DFT results

At the r²SCAN+rVV10 level, the etch step (*O)3Si(CH3) + HF(g) + HF(g) → (*O)3SiF + CH4(g) + HF(g) (HF replacing CH3, with a second HF as the proton's relay) on amorphous SiO2 with 4.1 Si-CH3 per nm² (at the Si that starts bonded to O at 1.61, O at 1.64, O at 1.66 and C at 1.84 Å, whose 1.84 Å bond breaks, 1.45 nm² cell) (remark: one patch of a glass that a learned potential made; one site of one small amorphous model; charges from the smooth valence density) shows a QTAIM charge of the reacting Si atom in the transition state of 3.16 e and a QTAIM charge of the reacting C atom in the transition state of -0.73 e.